Computed values

Compound & Symmetry & System & Functional & Remark & Result \\
\hline
Li$_{3}$BiS$_{3}$ (lithium bismuth sulfide) & R$\bar{3}$ & - & HSE & - & calculated least direct gap 3.22 eV; density 3.80 g/cm³; energy above competing phases 25 meV/atom \\
CrTaO$_{4}$ (chromium tantalum oxide) & I4$_{1}$md & - & r²SCAN & - & density 7.56 g/cm³; energy above competing phases -18 meV/atom; cohesive energy 6.61 eV/atom \\
Mo7Tc & Im-3m & - & r²SCAN & - & density 10.31 g/cm³; energy above competing phases 19 meV/atom; cohesive energy 5.69 eV/atom; states at Fermi level 0.71 per eV per atom \\
Zr$_{3}$Ni$_{4}$As$_{4}$ (zirconium nickel arsenide) & Immm & spin-orbit: if heavy & r²SCAN & - & logarithmic mean energy of the phonons that couple in r2SCAN, with any correction for spin-orbit coupling 15.2 meV; product of λ and the phonons' mean square energy in r2SCAN, with any correction for spin-orbit coupling 108 meV² \\
ThAl$_{4}$Si$_{2}$ (thorium aluminum silicide) & Cmmm & - & r2SCAN, for the best-conducting or the mean polarisation & - & energy of the lowest plasmon for the best-conducting or the mean polarisation 15.65 eV \\
AlSr$_{2}$SbO$_{6}$ & Fm$\bar{3}$m & - & r²SCAN & - & density 5.94 g/cm³; energy above competing phases -28 meV/atom; cohesive energy 5.46 eV/atom \\
Al$_{4}$SnS$_{8}$ (aluminum tin sulfide) & R3m & - & HSEsol & - & electronic permittivity 5.96; lowest optical vibration at Γ 81 cm⁻¹; highest vibration at Γ, with the longitudinal shift 490 cm⁻¹ \\
SnZnCu$_{2}$SeS$_{3}$ & Cm & - & Boltzmann equation in r2SCAN & - & share of the lattice thermal conductivity that is tunnelling between modes at 300 K by the Boltzmann equation in r2SCAN 1.47 %; ratio of the best direction's lattice thermal conductivity to the worst's at 300 K by the Boltzmann equation in r2SCAN 1.28; lattice thermal conductivity in its worst direction at 300 K by the Boltzmann equation in r2SCAN 7.06 W/(m K); mean width of the phonons, as a share of their frequency, at 300 K by the Boltzmann equation in r2SCAN 2.42 %; mean lattice thermal conductivity in r2SCAN at 300 K 7.92 W/(m K) \\
PbGe$_{4}$O$_{9}$ & C2 & start: r²SCAN & G0W0@r2SCAN & - & least direct gap by G0W0 from r2SCAN 6.32 eV; excess of the least direct gap over the band gap by G0W0 from r2SCAN 0.12 eV \\
RaGe$_{6}$N$_{8}$ & Imm2 & - & r²SCAN & - & volume 14.0 Å³ per atom \\
Ga$_{2}$TeSe$_{2}$ & I4$_{1}$md & - & G0W0 with spin-orbit coupling & - & calculated band gap 2.82 eV \\
Ca2Ge3O8 & C2/m & wavelength: 193, thickness: 2000, diameter: 80, bias: 5, gap: HSE06, bands: semilocal, electron mobility: 50 & a photodiode's simulation (drift-diffusion from r2SCAN and HSE06, with an input set by hand) & with an input set by hand & photodiode bandwidth 4.42 GHz; quantum efficiency at 193 nm 100 %; bandwidth-efficiency product 4.42 GHz; saturation current density 375.3 A/cm² \\
DySbTe$_{3}$ & R3m & - & r2SCAN+rVV10 & - & static dielectric constant 40.1 \\
MgRhP (magnesium rhodium phosphide) & P2$_{1}$3 & - & r²SCAN & - & root-mean-square Fermi velocity 4.80 10⁵ m/s; plasma frequency along a 2.87 eV; plasma frequency along b 2.87 eV; plasma frequency along c 2.87 eV \\
Mg-Ag compound Mg$_{3}$Ag$_{4}$ & I4/mmm & (110)-oriented surface & r²SCAN & - & surface energy 0.94 J/m² \\
SrGa$_{2}$O$_{4}$ (strontium gallium oxide) & Pnma & - & r²SCAN & - & magnetic moment 0.00 μB per atom \\